First-principles data

Formula  System  Functional  Remark  Result
α-cristobalite SiO2(101) slab terminated with F at an areal density of 4.9 nm⁻²  etch step (*O)3SiF + CH3F(g) → (*O)2SiF2 + *OCH3 (CH3F breaking the Si-O back bond), computational cell spanning 1.63 nm² in the surface plane  transition-state theory on HSE06-D3(BJ)//r2SCAN+rVV10 with a CCSD(T) cluster correction  r2SCAN+rVV10 missed its lab check on barriers  log10 of the rate of passage through the TS in s⁻¹ per free site from the gas-phase reactant at 1 Torr and 25 °C -44.0; log10 of the rate of passage through the TS in s⁻¹ per free site from the gas-phase reactant at 1 Torr and 250 °C -23.9; log10 of the rate of passage through the TS in s⁻¹ per free site from the gas-phase reactant at 1 Torr and 600 °C -13.0; base-10 logarithm of the first-order rate constant in s⁻¹ for reaction of the adsorbed reactant at 25 °C -37.7; base-10 logarithm of the first-order rate constant in s⁻¹ for reaction of the adsorbed reactant at 250 °C -16.5
Si(100)-(2×1) passivated with one H per dimer atom (two per dimer)  etch step (*Si)2(*SiH)SiF + H2O2(g) → (*Si)2SiF(OH) + *SiH(OH) (H2O2 breaking the Si-Si dimer bond), simulation cell with a 1.18 nm² cross-section parallel to the surface  transition-state theory on rev-vdW-DF2//r2SCAN+rVV10  r2SCAN+rVV10 missed its lab check on barriers; a higher saddle may lie on the way; a lower path may exist; a structure isn't fully relaxed; other bonds change too  lg(r/s⁻¹) per free surface site at 25 °C, starting from the gas at a pressure of 1 Torr -9.0; lg(r/s⁻¹) per free surface site at 250 °C, starting from the gas at a pressure of 1 Torr -4.3; lg(r/s⁻¹) per free surface site at 600 °C, starting from the gas at a pressure of 1 Torr -1.6
Si3N4(0001) (β phase) covered by NH2 at 6.0 per nm² and NH at 6.0 per nm²  etch step (*N)2(*NH)Si(NH2) + FNO(g) → (*N)2(*NH)SiF + NH2(NO)(g) (FNO replacing NH2), simulation cell with a 1.50 nm² cross-section parallel to the surface  transition-state theory on HSE06-D3(BJ)//r2SCAN+rVV10 with a ωB97M-V cluster correction  r2SCAN+rVV10 missed its lab check on barriers; a lower path may exist  lg(r/s⁻¹) per free surface site at 25 °C, starting from the gas at a pressure of 1 Torr -9.7; lg(r/s⁻¹) per free surface site at 250 °C, starting from the gas at a pressure of 1 Torr -5.4; lg(r/s⁻¹) per free surface site at 600 °C, starting from the gas at a pressure of 1 Torr -2.9
4H-SiC(0001):H (1 H per top Si)  etch step (*C)2SiH2 + H(g) → (*C)SiH3 + *C• (H• breaking the Si-C back bond, from the Si side; once the site has reacted with 1 H2), computational cell spanning 0.98 nm² in the surface plane  transition-state theory on RPBE//r2SCAN+rVV10  r2SCAN+rVV10 missed its lab check on barriers; a lower path may exist; on the hexagonally stacked one of this polytype's two terraces; semilocal DFT tends to lower or remove radicals' barriers  log10 of the rate of passage through the TS in s⁻¹ per free site from the gas-phase reactant at 1 Torr and 25 °C 1.0; log10 of the rate of passage through the TS in s⁻¹ per free site from the gas-phase reactant at 1 Torr and 250 °C 2.8; log10 of the rate of passage through the TS in s⁻¹ per free site from the gas-phase reactant at 1 Torr and 600 °C 3.9
bare Cu(100) surface  etch step CH3F(g) → CH3 (on 2 Cu) + F (on 2 Cu) (CH3F breaking its C-F bond), simulation cell with a 1.01 nm² cross-section parallel to the surface  transition-state theory on RPBE//r2SCAN+rVV10  not checked against measurements  lg(r/s⁻¹) per free surface site at 25 °C, starting from the gas at a pressure of 1 Torr -20.4; lg(r/s⁻¹) per free surface site at 250 °C, starting from the gas at a pressure of 1 Torr -10.0; lg(r/s⁻¹) per free surface site at 600 °C, starting from the gas at a pressure of 1 Torr -4.1
(2×1)-reconstructed Si0.5Ge0.5(100) surface with each dimer atom terminated by one hydrogen atom  etch step (*Ge)(*GeH)(*Si)SiF + HF(g) → (*GeH)(*Si)SiF2 + *GeH (HF breaking the Si-Ge back bond), silicon atom with starting bonds of 1.61 Å to fluorine, 2.36 Å to silicon and 2.39 and 2.46 Å to germanium, losing the 2.39 Å bond, 1.22 nm² simulation cell  transition-state theory on HSE06-D3(BJ)//r2SCAN+rVV10  r2SCAN+rVV10 missed its lab check on barriers; one random arrangement of the alloy  log10 of the rate of passage through the TS in s⁻¹ per free site from the gas-phase reactant at 1 Torr and 25 °C -17.6; log10 of the rate of passage through the TS in s⁻¹ per free site from the gas-phase reactant at 1 Torr and 250 °C -8.8; log10 of the rate of passage through the TS in s⁻¹ per free site from the gas-phase reactant at 1 Torr and 600 °C -4.0; base-10 logarithm of the first-order rate constant in s⁻¹ for reaction of the adsorbed reactant at 25 °C -13.2; base-10 logarithm of the first-order rate constant in s⁻¹ for reaction of the adsorbed reactant at 250 °C -2.3; base-10 logarithm of the first-order rate constant in s⁻¹ for reaction of the adsorbed reactant at 600 °C 3.5
chlorine-passivated germanium (110) surface  reaction GeH4(g) + Cl* → GeH3* + HCl(g) (exchange with a surface group; the two bonds swap partners) at a surface Ge atom, cell cross-section 1.36 nm² parallel to the surface  transition-state theory on r2SCAN+rVV10  not checked against measurements; includes the strain of a crowded layer  log rate (base 10, s⁻¹ per free site) with the gas at 1 Torr as the initial state, at 300 °C -17.4; log rate (base 10, s⁻¹ per free site) with the gas at 1 Torr as the initial state, at 400 °C -14.4; log rate (base 10, s⁻¹ per free site) with the gas at 1 Torr as the initial state, at 500 °C -12.1; log₁₀ of the first-order rate constant for reaction from the adsorbed state, in s⁻¹, at 300 °C -10.5; log₁₀ of the first-order rate constant for reaction from the adsorbed state, in s⁻¹, at 400 °C -7.3
hydroxylated β-Ga2O3(010), with 5.8 terminal OH and 5.8 bridging OH per nm²  reaction O-H* + MoO2Cl2 → O-MoO2Cl* + HCl (first ligand exchange), 1.37 nm² cell  transition-state theory on rev-vdW-DF2//r2SCAN+rVV10  r2SCAN+rVV10 missed its lab check on barriers; a higher saddle may lie on the way  log rate (base 10, s⁻¹ per free site) with the gas at 1 Torr as the initial state, at 300 °C 4.2; log rate (base 10, s⁻¹ per free site) with the gas at 1 Torr as the initial state, at 400 °C 3.6; log₁₀ of the first-order rate constant for reaction from the adsorbed state, in s⁻¹, at 100 °C 2.6; log₁₀ of the first-order rate constant for reaction from the adsorbed state, in s⁻¹, at 200 °C 4.7; log₁₀ of the first-order rate constant for reaction from the adsorbed state, in s⁻¹, at 300 °C 6.1; log₁₀ of the first-order rate constant for reaction from the adsorbed state, in s⁻¹, at 400 °C 7.0
(10-10) face of GaN with one F adsorbed on each topmost Ga site and one H on each topmost N site  etch step *NH + HBr(g) → Br (on 1 Ga) + *NH-H (HBr splitting its H-Br bond), computational cell spanning 0.99 nm² in the surface plane  transition-state theory on rev-vdW-DF2//r2SCAN+rVV10  not checked against measurements  log10 of the rate of passage through the TS in s⁻¹ per free site from the gas-phase reactant at 1 Torr and 25 °C -21.8; log10 of the rate of passage through the TS in s⁻¹ per free site from the gas-phase reactant at 1 Torr and 250 °C -11.4; log10 of the rate of passage through the TS in s⁻¹ per free site from the gas-phase reactant at 1 Torr and 600 °C -5.8; base-10 logarithm of the first-order rate constant in s⁻¹ for reaction of the adsorbed reactant at 25 °C -19.0; base-10 logarithm of the first-order rate constant in s⁻¹ for reaction of the adsorbed reactant at 250 °C -5.8; base-10 logarithm of the first-order rate constant in s⁻¹ for reaction of the adsorbed reactant at 600 °C 1.1
β-ZrF4(100) bearing one additional ZrF4 unit  ligand transfer F* + SiCl4 → Cl* + SiFCl3, which hands Cl to the added Zr atom (originally bonded to 6 F), simulation cell with a 1.54 nm² cross-section parallel to the surface  transition-state theory on HSE06-D3(BJ)//r2SCAN+rVV10  r2SCAN+rVV10 missed its lab check on barriers  lg(r/s⁻¹) per free surface site at 150 °C, starting from the gas at a pressure of 1 Torr -3.2; lg(r/s⁻¹) per free surface site at 250 °C, starting from the gas at a pressure of 1 Torr -2.6; lg(r/s⁻¹) per free surface site at 350 °C, starting from the gas at a pressure of 1 Torr -2.1; log10 of the first-order rate constant in s⁻¹ for reaction of the adsorbed reactant at 150 °C 2.5; log10 of the first-order rate constant in s⁻¹ for reaction of the adsorbed reactant at 250 °C 4.1; log10 of the first-order rate constant in s⁻¹ for reaction of the adsorbed reactant at 350 °C 5.2
unpassivated, adsorbate-free Si(001) surface, 2×1  reaction SiH3CH3(g) → SiH2CH3* + H* (dissociative adsorption; SiH2CH3 goes to the P atom and H to the Si atom) at the two atoms of one dimer (bare Si and bare P), cell cross-section 2.36 nm² parallel to the surface  transition-state theory on rev-vdW-DF2//r2SCAN+rVV10  r2SCAN+rVV10 missed its lab check on barriers  log rate (base 10, s⁻¹ per free site) with the gas at 1 Torr as the initial state, at 400 °C 1.1; log rate (base 10, s⁻¹ per free site) with the gas at 1 Torr as the initial state, at 600 °C 1.2; log rate (base 10, s⁻¹ per free site) with the gas at 1 Torr as the initial state, at 800 °C 1.4; log rate (base 10, s⁻¹ per free site) with the gas at 1 Torr as the initial state, at 1000 °C 1.5; log₁₀ of the first-order rate constant for reaction from the adsorbed state, in s⁻¹, at 400 °C 9.7; log₁₀ of the first-order rate constant for reaction from the adsorbed state, in s⁻¹, at 600 °C 10.2
surface-chlorinated monoclinic HfO2(-111) (Cl coverage: 9.2 atoms/nm²)  ligand transfer Cl* + Al(CH3)3 → CH3* + AlCl(CH3)2, which hands CH3 to a top Hf atom (originally bonded to 4 O and 3 Cl), simulation cell with a 1.31 nm² cross-section parallel to the surface  transition-state theory on HSE06-D3(BJ)//r2SCAN+rVV10  r2SCAN+rVV10 missed its lab check on barriers; a lower path may exist; includes the strain of a crowded layer  lg(r/s⁻¹) per free surface site at 150 °C, starting from the gas at a pressure of 1 Torr -9.1; lg(r/s⁻¹) per free surface site at 250 °C, starting from the gas at a pressure of 1 Torr -7.6; lg(r/s⁻¹) per free surface site at 350 °C, starting from the gas at a pressure of 1 Torr -6.5; log10 of the first-order rate constant in s⁻¹ for reaction of the adsorbed reactant at 150 °C -4.8; log10 of the first-order rate constant in s⁻¹ for reaction of the adsorbed reactant at 250 °C -1.8; log10 of the first-order rate constant in s⁻¹ for reaction of the adsorbed reactant at 350 °C 0.2